Within r2SCAN+U, Cs1 Cu1 O1 (Ibca) is found to have a density ρ of 4.84 g/cm^3 and a formation energy ΔE_cp relative to the most competing phases of 26 meV atom⁻¹.
Within r2SCAN+rVV10, Ga1 Lu3 Se2 (Immm) is found to have a density ρ of 9.18 g/cm^3, a formation energy ΔE_cp relative to the most competing phases of -20 meV atom⁻¹, a cohesive energy of the solid of 5.20 eV atom⁻¹ and a density of states at the Fermi level of 0.17 per eV per atom.
Within r²SCAN, C1 Pr1 Si2 Ta2 (P4/mmm) is found to have a density ρ of 9.11 g/cm^3 and a density of states at the Fermi level of 0.498 per eV per atom.
Nb1 Ru2 Ti1 (Cmmm) was studied in r²SCAN, where its density ρ equals 9.44 g/cm^3, its cohesive energy of the solid equals 6.46 eV atom⁻¹ and its density of states at the Fermi level equals 0.803 per eV per atom.